DFT results

Task: estimate the r²SCAN+rVV10 result for FeSe (space group I4/mmm).
Answer: density 4.51 g/cm³ and cohesive energy 4.15 eV/atom
When FeSe (P4/nmm) is measured, the density is 6.7 g/cm³ (300 K) and the cohesive energy is 707 kJ/mol (heats of formation).

Q: What does r²SCAN give for FeGeSc (space group P6̄2m)?
A: The formation energy is -0.58 eV/atom.

Task: estimate the r²SCAN result for NaCdVO4 (space group Cmcm).
Answer: magnetic moment 0.00 μB/atom

Task: estimate the r²SCAN+rVV10 result for Ca₄In₂O (space group I4₁/amd).
Answer: density 4.09 g/cm³, energy above competing phases 22 meV/atom, cohesive energy 3.72 eV/atom and states at Fermi level 0.13 per eV per atom

Q: What does r²SCAN+rVV10 give for Ag₂CaTe₂ (space group Pnma)?
A: The density is 6.28 g/cm³, the energy above competing phases is 114 meV/atom and the cohesive energy is 3.42 eV/atom.

Q: What does r²SCAN give for Pd8Ag (space group I4/mmm) (remark: the magnetic order is undecided)?
A: The largest atomic moment is 0.25 μB, the magnetisation is 0.16 T, the size of the spin polarisation at Fermi level is 25 % and the lead of parallel spins over the best other order is 1 meV per magnetic atom.

Task: estimate the r²SCAN result for NaSi (space group C2/c).
Answer: electronic permittivity by r2SCAN 7.69

Q: What does r²SCAN+U give for FeGaLa₂O₆(211̄) (space group P2₁/c)?
A: The surface energy is 1.16 J/m2.

Q: What does r²SCAN give for BaNb₂O₆(010) (space group Pbam)?
A: The ionization potential is 5.67 eV.

Q: What does r²SCAN give for As₂BaRh₃ (space group C2/m)?
A: The density is 8.29 g/cm³, the energy above competing phases is 35 meV/atom, the cohesive energy is 4.75 eV/atom and the states at Fermi level is 0.57 per eV per atom.

Task: estimate the r²SCANh result for Cu₁₆MgS₃₂Si₈Zn₇ (space group Cm).
Answer: volume 18.1 Å³/atom

Task: estimate the r²SCAN result for LuO₃Y(101̄0) (space group P6₃/mmc).
Answer: ionization potential 5.44 eV